## Rh₃Tc₄B₂C₂ (Fmmm)
r2SCAN results
total magnetic moment per atom: 0.00 Bohr magnetons per atom